Simulation summary

At the HISS level, a pair made of a S-for-O substitution and the Ga vacancy (S_O–V_Ga) in β-Ga₂O₃ (#12) (Ga site with 4 O neighbours at a mean 1.84 Å and O site with 3 Ga neighbours at a mean 1.87 Å, magnetic moment 0 μ_B at q = +3 and 1 μ_B at q = +2) (remark: it has rearranged away from the named sites; the same atoms are lower as another defect; one charge is never the lowest (negative U); the host also self-traps holes; from an extrapolated curve; such barriers missed their lab check, and real ones can be far lower) shows a nonradiative hole capture barrier in the Marcus approximation, charge state +2 before capture of 0.75 eV.
According to r²SCAN, a pair made of a N-for-C substitution and the C vacancy (N_C–V_C) in 4H-SiC (C_h–C_k site pair, M(q = +2) = 1 μ_B, M(q = +1) = 0 μ_B) (remark: a lower electronic state was found; the pair isn't bound at some charges; other motions may carry the capture; the carrier changes its orbital on the way; such barriers missed their lab check, and real ones can be far lower) has a Marcus electron-capture barrier, q = +2 of 0.33 eV.
According to HISS, a pair made of a substitutional Ge impurity and interstitial N (Ge_Si–Nᵢ) in c-Si (spin-polarized, total moment 1 μB at charge state 0 and 0 μB at charge state -1, not the lowest-energy structure but a metastable one at charge state 0) (remark: such barriers missed their lab check, and real ones can be far lower) has a Marcus electron-capture barrier, q = 0 of 0.68 eV.
According to DD-r²SCAN, a pair made of a Fe-for-Ga substitution and the Ga vacancy (Fe_Ga–V_Ga) in hexagonal GaN (μ_tot(q = -1) = 5 μB, μ_tot(q = -2) = 6 μB) (remark: may be a broken-symmetry spin state; the spin is unsure; the carrier's state changes on the way, so the curve is extrapolated; such barriers missed their lab check, and real ones can be far lower) has a Marcus electron-capture barrier, q = -1 of 0.64 eV.
According to HSE06, a pair made of a Ga-for-Al substitution and interstitial H (Ga_Al–Hᵢ) in alpha-Al₂O₃ (#167) (spin-polarized, total moment 0 μB at charge state +1 and 1 μB at charge state 0, not the lowest-energy structure but a metastable one at charge state +1) (remark: one charge is never the lowest (negative U); other motions may carry the capture; the carrier changes its orbital on the way; one vibration describes it poorly; from an extrapolated curve; such barriers missed their lab check, and real ones can be far lower) has a nonradiative hole capture barrier in the Marcus approximation, charge state 0 before capture of 0.18 eV.
At the DD-r²SCAN level, a pair made of the Si vacancy and interstitial H (V_Si–Hᵢ) in beta-Si₃N₄ (spin-polarized, total moment 0 μB at charge state +1 and 1 μB at charge state 0, not the lowest-energy structure but a metastable one at charge state 0) (remark: the same atoms are lower as another defect; other motions may carry the capture; such barriers missed their lab check, and real ones can be far lower) shows a Marcus electron-capture barrier, q = +1 of 2.08 eV.
At the DD-r²SCAN level, a vanadium-for-Al substitution in rhombohedral AlLaO₃ (μ_tot(q = +1) = 1 μB, μ_tot(q = 0) = 2 μB) (remark: the carrier changes its orbital on the way; such barriers missed their lab check, and real ones can be far lower) shows a Marcus electron-capture barrier, q = +1 of 1.13 eV and a nonradiative hole capture barrier in the Marcus approximation, charge state 0 before capture of 0.84 eV.
At the DD-r²SCAN level, a N-for-O substitution (N_O) in anatase TiO₂ (μ_tot(q = +5) = 0 μB, μ_tot(q = +4) = 1 μB) (remark: it has rearranged away from the named sites; one charge is never the lowest (negative U); such barriers missed their lab check, and real ones can be far lower) shows a Marcus electron-capture barrier, q = +5 of 0.01 eV.
At the HSE06 level, a Mo-for-Al substitution (Mo_Al) in wurtzite AlN (μ_tot(q = +1) = 2 μB, μ_tot(q = 0) = 1 μB) (remark: the spin is unsure; such barriers missed their lab check, and real ones can be far lower) shows a Marcus electron-capture barrier, q = +1 of 0.41 eV.
According to DD-r²SCAN, a pair made of a S-for-O substitution and a Zr-for-Si substitution (S_O–Zr_Si) in alpha-quartz SiO₂ (spin-polarized, total moment 0 μB at charge state +2 and 1 μB at charge state +1, not the lowest-energy structure but a metastable one at charge state +2) (remark: it has rearranged away from the named sites; a lower electronic state was found; one vibration describes it poorly; such barriers missed their lab check, and real ones can be far lower) has a Marcus electron-capture barrier, q = +2 of 1.98 eV, a classical hole-capture energy barrier from the crossing of the configuration-coordinate curves, initial charge +1 of 0.05 eV and a nonradiative hole capture barrier in the Marcus approximation, charge state +1 before capture of 0.08 eV.
According to r²SCAN, antisite Ga on the P sublattice (Ga_P) in zinc-blende GaP (μ_tot(q = 0) = 2 μB, μ_tot(q = -1) = 1 μB) (remark: the spin is unsure; such barriers missed their lab check, and real ones can be far lower) has a Marcus electron-capture barrier, q = 0 of 1.19 eV and a nonradiative hole capture barrier in the Marcus approximation, charge state -1 before capture of 0.17 eV.
According to HISS, interstitial Au (Auᵢ) in cubic GaAs (spin-polarized, total moment 1 μB at charge state 0 and 0 μB at charge state -1, not the lowest-energy structure but a metastable one at charge state -1) (remark: one charge is never the lowest (negative U); other motions may carry the capture; such barriers missed their lab check, and real ones can be far lower) has a nonradiative hole capture barrier in the Marcus approximation, charge state -1 before capture of 0.53 eV.
At the HSE06 level, F on O's site in hexagonal La2O3 (P-3m1) (on the O site with 6 La neighbours at a mean 2.73 Å, net spin 1 μB at charge 0 and 0 μB at charge -1, in a metastable form at charge -1) (remark: from an extrapolated curve; such barriers missed their lab check, and real ones can be far lower) shows a Marcus electron-capture barrier, q = 0 of 0.08 eV.
At the HSE06 level, a pair made of a substitutional Be impurity and the vacancy (Be_C–V_C) in C (#227) (μ_tot(q = -2) = 2 μB, μ_tot(q = -3) = 1 μB) (remark: an unsure charge correction; such barriers missed their lab check, and real ones can be far lower) shows a Marcus electron-capture barrier, q = -2 of 0.10 eV.
At the DD-r²SCAN level, interstitial C (Cᵢ) in monoclinic ZrO₂ (#14) (spin-polarized, total moment 0 μB at charge state +4 and 1 μB at charge state +3, not the lowest-energy structure but a metastable one at charge state +4) (remark: one charge is never the lowest (negative U); other motions may carry the capture; such barriers missed their lab check, and real ones can be far lower) shows a Marcus electron-capture barrier, q = +4 of 0.08 eV.
According to HSE06, a pair made of a C-for-O substitution and interstitial H (C_O–Hᵢ) in ZrHfO₄ (#7) (O position, neighbour shell 2 Hf + 2 Zr averaging 2.19 Å, spin moment 1 μB at q = -2, 0 μB at q = -3, metastable at q = -2) (remark: one charge is never the lowest (negative U); the host also self-traps holes; such barriers missed their lab check, and real ones can be far lower) has a nonradiative hole capture barrier in the Marcus approximation, charge state -3 before capture of 1.01 eV.
At the HISS level, a Se-for-O substitution (Se_O) in cubic In₂O₃ (μ_tot(q = +4) = 0 μB, μ_tot(q = +3) = 1 μB) (remark: it has rearranged away from the named sites; one charge is never the lowest (negative U); the host also self-traps holes; from an extrapolated curve; such barriers missed their lab check, and real ones can be far lower) shows a nonradiative hole capture barrier in the Marcus approximation, charge state +3 before capture of 0.02 eV.
According to DD-r²SCAN, a Cr-for-B substitution (Cr_B) in cubic BAs (μ_tot(q = 0) = 3 μB, μ_tot(q = -1) = 4 μB) (remark: such barriers missed their lab check, and real ones can be far lower) has a Marcus electron-capture barrier, q = 0 of 0.42 eV and a nonradiative hole capture barrier in the Marcus approximation, charge state -1 before capture of 1.65 eV.
At the r²SCAN level, a pair made of a Ti-for-Hf substitution and interstitial N (Ti_Hf–Nᵢ) in m-HfO₂ (μ_tot(q = 0) = 1 μB, μ_tot(q = -1) = 0 μB) (remark: one charge is never the lowest (negative U); the host also self-traps holes; such barriers missed their lab check, and real ones can be far lower) shows a nonradiative hole capture barrier in the Marcus approximation, charge state -1 before capture of 0.03 eV.
At the HISS level, a N-for-O substitution (N_O) in MgO (#225) (μ_tot(q = +1) = 2 μB, μ_tot(q = 0) = 1 μB) (remark: such barriers missed their lab check, and real ones can be far lower) shows a nonradiative hole capture barrier in the Marcus approximation, charge state 0 before capture of 0.02 eV.
According to r²SCAN, Sc on Sn's site in rutile SnO2 (P42/mnm) (net spin 1 μB at charge 0 and 0 μB at charge -1) (remark: depends on the cell's size; such barriers missed their lab check, and real ones can be far lower) has a Marcus electron-capture barrier, q = 0 of 1.60 eV, a classical hole-capture energy barrier from the crossing of the configuration-coordinate curves, initial charge -1 of 0.03 eV and a nonradiative hole capture barrier in the Marcus approximation, charge state -1 before capture of 0.03 eV.
According to HSE06, a pair made of a N-for-O substitution and the Zn vacancy (N_O–V_Zn) in wurtzite ZnO (#186) (spin-polarized, total moment 1 μB at charge state 0 and 2 μB at charge state -1, not the lowest-energy structure but a metastable one at charge state 0) (remark: one charge is never the lowest (negative U); may be a broken-symmetry spin state; the carrier's state changes on the way, so the curve is extrapolated; such barriers missed their lab check, and real ones can be far lower) has a Marcus electron-capture barrier, q = 0 of 0.42 eV.
At the DD-r²SCAN level, an Ag-for-Si substitution (Ag_Si) in zinc-blende SiGe (#216) (chemically ordered alloy, total spin moment of 1 μ_B in the 0 charge state and 2 μ_B in the -1 charge state) (remark: the spin is unsure; such barriers missed their lab check, and real ones can be far lower) shows a Marcus electron-capture barrier, q = 0 of 0.90 eV.
At the DD-r²SCAN level, Sn on In's site next to W on In's site in InGaZnO4 (P2/m) (with its cations ordered, on the In site with 6 O neighbours at a mean 2.19 Å and the In site with 6 O neighbours at a mean 2.19 Å, net spin 1 μB at charge +3 and 2 μB at charge +2, in a metastable form at charge +3) (remark: the pair isn't bound at some charges; such barriers missed their lab check, and real ones can be far lower) shows a Marcus electron-capture barrier, q = +3 of 0.03 eV and a nonradiative hole capture barrier in the Marcus approximation, charge state +2 before capture of 0.59 eV.